{"compound": "strained Si(001)-2x1:Cl (−3.0% in-plane, negative for compression)", "system": "reaction GeH4(g) + Cl* → H* + GeH3Cl(g) (exchange with a surface group; the two bonds swap partners) at a surface Si atom, A = 2.22 nm² per surface cell", "method": "transition-state theory on HSE06-D3(BJ)//r2SCAN+rVV10", "remark": "not checked against measurements", "log10 of the gas-surface reaction rate in s⁻¹ per free site at a reactant gas pressure of 1 Torr and 400 °C": -8.9, "log10 of the gas-surface reaction rate in s⁻¹ per free site at a reactant gas pressure of 1 Torr and 600 °C": -6.1, "log10 of the gas-surface reaction rate in s⁻¹ per free site at a reactant gas pressure of 1 Torr and 800 °C": -4.3, "log10 of the gas-surface reaction rate in s⁻¹ per free site at a reactant gas pressure of 1 Torr and 1000 °C": -3.0}
{"compound": "gas-phase dissociative electron attachment e⁻ + InMe2(NC4H8) → InMe(NC4H8) + CH3⁻", "system": "ligand: pyrrolidino", "method": "ωB97M-V//ωB97X-D3(BJ)", "remark": "not checked against measurements", "thermodynamic energy threshold E_thr at 0 K [eV]": 2.73}
{"compound": "the gas-phase dissociative electron attachment e⁻ + MnI(CO)4 → Mn(CO)4⁻ + I", "method": "PBE0-D3(BJ)//ωB97X-D3(BJ)", "remark": "not checked against measurements; the double hybrid and the other functionals disagree", "thermodynamic energy threshold E_thr at 0 K [eV]": 0.57}
{"compound": "o-Hf0.5Zr0.5O2 (Pca2₁, polar) with 1.56% of O sites vacant and uncompensated", "system": "cell relaxed to zero stress, single Hf16Zr16O63 SQS, all units switched together through Pbcm, oxygen penetrating the cation planes", "method": "HSE06 on r2SCAN+rVV10 geometries", "calculated VBM–CBM gap (at the transition state) [eV]": 2.76}